Crystal & Space group & Case & Functional & Ionization potential [eV] \\
\hline
LaMoO₅ & No. 14 & (010) face & r2SCAN meta-GGA & 7.1 \\
Zn₂Ta₂O₇ & No. 12 & (001) face & r2SCAN meta-GGA & 6.9 \\